{"formula": "Pb4CdSTe4", "sg": "No. 2", "case": "neutral V_Pb (next to 3 S and 3 Te), periodic cell with 30 atoms", "xc": "r2SCAN meta-GGA", "mean outward shift of the defect site's first shell of neighbours [Å]": 0.145, "largest shift of a host atom [Å]": 0.234}
{"formula": "Ba3Ru2NiO9", "sg": "No. 164", "case": "neutral V_Ba (site 2 of 2), periodic cell with 30 atoms", "xc": "r2SCAN meta-GGA", "remark": "not the ground state", "mean outward shift of the defect site's first shell of neighbours [Å]": 0.018, "largest shift of a host atom [Å]": 0.089}